{"compound": "bare β-Ga2O3(010)", "system": "surface Ga atom (bonded to 3 O, and to O of the adsorbate; 0.1 Å below the adsorbate-free surface's top heavy atom) beside intact adsorbed acetylacetone (enol), coverage 0.73 per nm²", "method": "PBEsol ΔSCF on r2SCAN+rVV10 geometries", "remark": "its lab check passed, but had no case like this; the surface is metastable, as it has a lower form; its calibration, in a metal, may not carry over; at best metastable, as a reacted form is lower; a bond of the surface opens", "core-level Ga 2p3/2 binding energy (from the vacuum level of the adsorbate-free surface, calibrated to one measured line) [eV]": 1122.71}